Compound & Space group & Case & Method & Remark & Calculated bandgap [eV] \\
\hline
Br6 Na1 Rb2 Rh1 & - & film, in (10-10) orientation,, ≈13-Å-thick layer with the outermost Rb substituted by Tl, indices in the ordered crystal's lattice basis & hybrid DFT (HSE06) & - & 2.88 \\
monoclinic Cs2 Se4 Sr1 Zn2 & C2/m, #12 & (010) surface plane, thickness t = 4.2 Å & DFT (r2SCAN) & - & 2.37 \\
V2 W1 & - & film, in (10-10) orientation,, ~11 Å thick ({211} of the parent cubic lattice) & DFT (PBEsol) & - & 0.00 \\
monoclinic Hg2 Mg2 Se3 Te1 & Pm, #6 & - & HSE12s & - & 1.36 \\
tetragonal Ag2 Ga1 Si1 Sr1 & I4mm, #107 & (100) surface plane, thickness t = 8.9 Å & hybrid DFT (HSE06) & - & 0.00 \\
SrH2S2 & P-3m1 & - & r²SCAN+D3(BJ) & - & 3.85 \\
Zn2NI & Pnma & (100) surface, 9.5 Å film & HISS & - & 2.85 \\
monoclinic Al3 B1 N1 P3 & Cm, #8 & - & DFT (PBEsol) & doubtful: the gap is so narrow that the bands may be crossed or inverted & 0.08 \\
tetragonal Pd3 Sc2 Zr1 & P4/mmm, #123 & - & hybrid DFT (HSE06) & - & 0.00 \\
tetragonal In3 Pt1 Zr4 & P4/mmm, #123 & - & hybrid DFT (HSE06) & - & 0.00 \\
rhombohedral scandium monochloride (ScCl) & R-3m, #166 & - & r²SCAN+rVV10 & - & 0.00 \\
BaScAgS2Se & Cmcm & (110) surface, 3.8 Å film & HISS & - & 2.33 \\